| compound | symmetry | system | theory | WF [eV] |
|---|---|---|---|---|
| PaAu2Sn (102) | I4/mmm, #139 | - | r²SCAN | 3.94 |
| Dy2RhAg (111) | Fm-3m, #225 | - | r²SCAN | 3.12 |
| Hf6O (11-23) | R-3, #148 | - | r²SCAN | 3.89 |
| Ra2Pb (331) | Fm-3m, #225 | - | r²SCAN | 2.34 |
| ZrTe2S (10-3) | P2_1/m, #11 | - | r2SCAN+D4 | 4.56 |
| niobium disulfide (0001) | R-3m, #166 | - | r2SCAN+rVV10 | 5.48 |
| Cs2Au3 | Immm | (001) surface | r2SCAN+rVV10 | 3.38 |
| Zr3N2 (01-12) | R-3c, #167 | - | r²SCAN | 2.94 |
| ScTi2B6 (10-13) | P6/mmm, #191 | - | r²SCAN | 4.14 |
| NdCrB4 (221) | Cmmm, #65 | - | r²SCAN | 3.67 |
| YTcRu (101) | Imma, #74 | - | r²SCAN | 2.59 |
| Rb3Au3Zn4 (10-12) | P-3m1, #164 | - | r²SCAN | 3.03 |